First-principles data

monoclinic Sc₂ZrPdPt₂ [C2/c] by PBEsol (remark: doubtful: the cell and its end members may not have kept one structure) => ΔH_mix relative to Sc₂ZrPt₃ (Immm) and Sc₂ZrPd₃ (Immm) 0.673 meV/atom
Sc4Zr2Pd5Pt [C2/m] by r2SCAN (remark: doubtful: the cell and its end members may not have kept one structure) => ΔH_mix relative to Sc₂ZrPt₃ (Immm) and Sc₂ZrPd₃ (Immm) 3.797 meV/atom